First-principles data

indium gallium nitride InGa$_{5}$N$_{6}$ [No. 1], neutral V$_{\mathrm{Ga}}$ (site 2 of 5), 24-site supercell, all Δμ = 0 relative to the elemental phases
functional: DFT-r2SCAN
E$_{f}$: 7.42 eV

Y2ScGaN4 [R3m], (11-20) surface, 4.9 Å film
functional: PET-MAD-S 1.6 (machine-learned potential)
E$_{surf}$: 2.04 J/m²

indium gallium selenide InGaSe$_{2}$ [No. 186]
functional: PET-MAD-S 1.6+D3(BJ) (machine-learned potential)
ΔE$_{f}$: -0.65 eV/atom

MgZnCl4 [P2/m], sheet, 1 layer
functional: RPBE+D3
calculated energy gap: 4.71 eV

barium gallium nitride Ba$_{3}$GaN$_{3}$, film, in (0001) orientation,, ≈8-Å-thick layer with the outermost Ga substituted by Sc, indices in the ordered crystal's lattice basis
functional: DFT-r2SCAN
E$_{vac}$ − E$_{CBM}$: 1.80 eV

CuH$_{2}$AsO$_{4}$ [No. 33], neutral V$_{\mathrm{H}}$ (site 1 of 2), supercell of 32 atoms
functional: DFT-PBE
net spin magnetisation per cell: 1 Bohr magnetons
max. atomic spin moment m$_{s}$: 0.257 Bohr magnetons

WGeSi [No. 107], Sb$_{\mathrm{Ge}}$, doped with 11.1% antimony
functional: DFT (LDA)
density of electronic states g(E) within roughly 0.4 eV on either side of the Fermi level: 0.210 states/eV per atom

molybdenum chromium carbide MoCrC$_{2}$ [No. 164], (10$\bar{1}$0) slab, 4.9 Å slab
functional: DFT-r2SCAN
remark: doubtful
density of electronic states g(E) within roughly 0.2 eV on either side of the Fermi level: 0.836 states/eV per atom

orthorhombic MnCoSi [No. 62], (010) slab, 5.4 Å slab
functional: DFT (LDA)
remark: doubtful: it includes the strain energy of another functional's geometry
E$_{surf}$: 3.14 J/m²

SnGeSSe [No. 160]
functional: PET-MAD-S 1.6 (machine-learned potential)
remark: doubtful: it relaxed to a cell whose proportions differ from the given one's by over 8%
ΔE$_{f}$: -0.29 eV/atom

cobalt hafnium silicide Co$_{2}$HfSi$_{2}$ [No. 139], (100) slab, 5.6 Å slab
functional: DFT-PBE
E$_{surf}$: 2.55 J/m²

rhombohedral CrBr$_{3}$, two-dimensional (2D) nanosheet, number of layers: 3
functional: rev-vdW-DF2
net magnetization: 0.75 μB per atom